- ordered Ga₀.₄Al₀.₆As [#5], neutral Al vacancy (V(Al)) (site 1 of 2), 40-atom cell, from the pure elements: MACE-MPA-0 (machine-learned potential) formation energy 2.94 eV
- Ba₄Nb₃O₁₂Sc [#229], neutral O vacancy (V(O)) (next to 1 Nb and 1 Sc), 40-atom cell, from the pure elements: rMS-RPBEl (remark: doubtful: it includes the strain energy of another functional's geometry) formation energy 6.08 eV
- LaO₆PbSb [#149], neutral H interstitial (Hᵢ), 27-atom cell, from the pure elements: r2SCAN formation energy 0.05 eV
- CaCo3B2 [P6/mmm], neutral Co vacancy, 36-atom cell, from the pure elements: r2SCAN formation energy 2.16 eV
- Al₃P₂Sb [#44], neutral Sb antisite on the P site (Sb(P)), 54-atom cell, from the pure elements: PET-OMat-S (machine-learned potential) formation energy 1.22 eV
- MoN₄TiV₂ [#156], neutral Ti antisite on the vanadium site (Ti(V)) (site 2 of 2), 32-atom cell, from the pure elements: PBEsol formation energy -0.77 eV
- CoO₂Se₂Sr₂Zn [#8], neutral native O interstitial (Oᵢ), 32-atom cell, from the pure elements: r2SCAN+rVV10 (remark: doubtful: it includes the strain energy of another functional's geometry) formation energy -0.69 eV
- Fe₃MnNi₄ [#10], neutral Fe vacancy (V(Fe)) (next to 3 Fe, 1 Mn and 8 Ni), 32-atom cell, from the pure elements: PET-OMat-S (machine-learned potential) formation energy 1.71 eV
- La₂P₄PtRh₃ [#21], neutral Pt antisite on the Rh site (Pt(Rh)) (4-fold site), 30-atom cell, from the pure elements: rev-vdW-DF2 (remark: doubtful: it includes the strain energy of another functional's geometry) formation energy 0.16 eV
- CuLaO₃ [#14], neutral Cu vacancy (V(Cu)), 40-atom cell, from the pure elements: r2SCAN+D4 formation energy 4.81 eV
- C₆Si₅Ti [#146], neutral C antisite on the Si site (C(Si)) (site 1 of 3), 48-atom cell, from the pure elements: PBEsol (remark: doubtful: the cell isn't fully relaxed) formation energy 3.95 eV
- AuNiSn₄ [#123], neutral Sn antisite on the Au site (Sn(Au)), 24-atom cell, from the pure elements: BEEF-vdW (remark: doubtful: it includes the strain energy of another functional's geometry) formation energy 1.47 eV